First-principles data

1. Sc2Se3 (P2_1/m): mBEEF (remark: doubtful) electron effective mass 1.05 mₑ
2. Pb3CdS4 (Imm2): SG4 (remark: doubtful) electron effective mass 0.20 mₑ
3. Ga2Al2Te5Se (P1): DFT (r2SCAN) electron effective mass 0.24 mₑ
4. Mg2AlIn3Te8 (C2): hybrid DFT (HSE06) electron effective mass 0.18 mₑ
5. Cd2Zn3Hg3S2Te6 (C2): DFT (r2SCAN) electron effective mass 0.06 mₑ
6. Na4InRh3Se8 (R-3m): rev-vdW-DF2 electron effective mass 0.30 mₑ
7. TiS3 (Cmcm), isolated sheet, number of layers: 1: rVV10 electron effective mass 0.65 mₑ
8. Pb4Cd2Se5Te (P-3m1): DFT-PBEsol (remark: doubtful: the gap is so narrow that the bands may be inverted) electron effective mass 0.14 mₑ